[DFT-r2SCAN] SrRuIrSi2 (I-4m2): interband contribution to ε2 at 0.5 eV = 22, interband contribution to ε2 at 0.75 eV = 12, interband contribution to ε2 at 1 eV = 9.6, interband contribution to ε2 at 1.25 eV = 15, interband contribution to ε2 at 1.5 eV = 17, interband contribution to ε2 at 2 eV = 14
[DFT-r2SCAN] PtCuAl (Fdd2): interband contribution to ε2 at 3 eV = 11, interband contribution to ε2 at 5 eV = 8.1
[DFT-r2SCAN] Ca₂Zn₃Al₆ (P6̄2m, no. 189): interband contribution to ε2 at 3 eV = 20, interband contribution to ε2 at 5 eV = 3.9
[DFT-r2SCAN] Sc₄TcTl₃ (P4/mmm, no. 123): interband contribution to ε2 at 0.5 eV = 40, interband contribution to ε2 at 0.75 eV = 25, interband contribution to ε2 at 1 eV = 23, interband contribution to ε2 at 1.25 eV = 25, interband contribution to ε2 at 1.5 eV = 23, interband contribution to ε2 at 2 eV = 22
[DFT-r2SCAN] LaCuAl (P2₁/c, no. 14): interband contribution to ε2 at 3 eV = 11, interband contribution to ε2 at 5 eV = 6.9
[r²SCAN+rVV10] In₃SbTe₂ (I4/mmm, no. 139): interband contribution to ε2 at 0.5 eV = 21, interband contribution to ε2 at 0.75 eV = 23, interband contribution to ε2 at 1 eV = 10, interband contribution to ε2 at 1.25 eV = 8.9, interband contribution to ε2 at 1.5 eV = 10, interband contribution to ε2 at 2 eV = 24
[DFT-r2SCAN] V₂MoCr₃ (Cmmm, no. 65): interband contribution to ε2 at 0.5 eV = 39, interband contribution to ε2 at 0.75 eV = 21, interband contribution to ε2 at 1 eV = 22, interband contribution to ε2 at 1.25 eV = 16, interband contribution to ε2 at 1.5 eV = 17, interband contribution to ε2 at 2 eV = 32
[DFT-r2SCAN] MgGa₂Al₆ (C2/m, no. 12): interband contribution to ε2 at 3 eV = 6.8, interband contribution to ε2 at 5 eV = 1.3
[DFT-r2SCAN] Pd4Pt3Zn2 (C2/m): interband contribution to ε2 at 3 eV = 10, interband contribution to ε2 at 5 eV = 5.3
[DFT-r2SCAN] GaSn₂ (R3̄m, no. 166): interband contribution to ε2 at 3 eV = 6.9, interband contribution to ε2 at 5 eV = 3.3
[r²SCAN+rVV10] La₄Y₃ScTe₈ (R3̄m, no. 166): interband contribution to ε2 at 3 eV = 2.0, interband contribution to ε2 at 5 eV = 9.8
[DFT-r2SCAN] Sr₂Pt₇AlP₃ (I4̄m2, no. 119): interband contribution to ε2 at 3 eV = 11, interband contribution to ε2 at 5 eV = 6.9